Relaxed structures from a DFT study of the reaction Si2H6 → SiH3* + SiH3* (dissociative adsorption) on bare Ta(110)

They can include metastable forms and reference structures, such as a clean host or a free molecule. Learned potentials proposed many of the starting structures, and made any amorphous part.

A slab (H6Si2Ta64), relaxed in r2SCAN+rVV10 with the first 32 atoms held:
72
Lattice="11.4097 0 0 -3.8032 10.7572 0 0 0 25" pbc="T T F"
Ta 0.951 1.345 6
Ta 3.803 1.345 6
Ta 6.656 1.345 6
Ta 9.508 1.345 6
Ta 0 4.034 6
Ta 2.852 4.034 6
Ta 5.705 4.034 6
Ta 8.557 4.034 6
Ta -0.951 6.723 6
Ta 1.902 6.723 6
Ta 4.754 6.723 6
Ta 7.606 6.723 6
Ta -1.902 9.412 6
Ta 0.951 9.412 6
Ta 3.803 9.412 6
Ta 6.656 9.412 6
Ta 0 0 8.329
Ta 2.852 0 8.329
Ta 5.705 0 8.329
Ta 8.557 0 8.329
Ta -0.951 2.689 8.329
Ta 1.902 2.689 8.329
Ta 4.754 2.689 8.329
Ta 7.606 2.689 8.329
Ta -1.902 5.379 8.329
Ta 0.951 5.379 8.329
Ta 3.803 5.379 8.329
Ta 6.656 5.379 8.329
Ta -2.852 8.068 8.329
Ta 0 8.068 8.329
Ta 2.852 8.068 8.329
Ta 5.705 8.068 8.329
Ta 0.948 1.346 10.628
Ta 6.652 1.339 10.648
Ta 3.802 1.352 10.639
Ta 9.508 1.355 10.634
Ta 0 4.023 10.632
Ta 2.857 4.039 10.647
Ta 5.707 4.026 10.639
Ta 8.56 4.032 10.628
Ta 1.891 6.716 10.64
Ta 4.749 6.704 10.644
Ta 0.955 9.43 10.645
Ta 3.814 9.419 10.641
Ta -0.959 6.716 10.659
Ta 7.614 6.717 10.664
Ta -1.91 9.418 10.664
Ta 6.665 9.419 10.658
Ta -0.001 0.012 12.868
Ta 2.804 0.066 12.908
Ta 1.892 2.699 12.874
Ta 4.753 2.688 12.878
Ta 7.613 2.675 12.876
Ta 10.457 2.687 12.891
Ta 6.705 5.31 12.908
Ta 3.846 5.379 12.913
Ta 9.509 5.366 12.869
Ta -2.851 8.068 12.935
Ta 2.852 8.068 12.915
Ta 1.859 10.755 12.915
Ta 8.533 0.051 12.986
Ta 0.976 5.325 12.983
Ta 5.791 7.96 12.99
Ta -0.085 8.175 12.992
H 0.917 5.598 14.896
Si 1.451 7.144 14.863
H -0.085 7.792 14.873
H 5.788 8.332 14.872
Si 4.255 8.985 14.863
H 4.785 10.533 14.898
H 1.645 7.21 16.334
H 4.066 8.913 16.335
